When SrZnGe (P63/mmc) is calculated with r2SCAN+rVV10, the −Re(ε)/Im(ε) at a wavelength of 633 nm is 0.00, the reflectivity at 633 nm is 54 %, the visible light transmittance of a film 10 nm thick is 21 % and the reflectivity difference ΔR between polarisations at λ = 633 nm is 10 points.